Calculations on Si-site P next to Si-site vanadium in 4H-SiC (4H polytype, charge +1, spin 1/2, on the quasi-cubic site of Si and the quasi-cubic site of Si, about C1 symmetry, nucleus: C with 3 Si at 1.87 to 1.89 Å and 1 V at 1.95 Å, 1.95 Å from the atom with the most spin) with HSE06 yield an isotropic ¹³C hyperfine coupling constant of -19.2 MHz, a b(¹³C) (where A∥ = a + 2b) of 1.02 MHz, an atomic spin population (Voronoi partitioning) of -0.024 electrons, an atomic s spin population ρs (PAW sphere) of -0.003 electrons and a spin-up minus spin-down p occupation in the atom's PAW sphere of -0.023 electrons. Calculations on Be at a substitutional site next to Ge at a substitutional site in diamond (C) (charge -1, spin 1/2, about C3v symmetry, nucleus: C with 4 C at 1.53 to 1.55 Å, 4.95 Å from the atom with the most spin, mean of 3 alike) with DD-PBE0 on HSE06 geometries yield an isotropic ¹³C hyperfine coupling constant of 18.0 MHz, a b(¹³C) (where A∥ = a + 2b) of 1.95 MHz and an atomic spin population (Voronoi partitioning) of 0.016 electrons.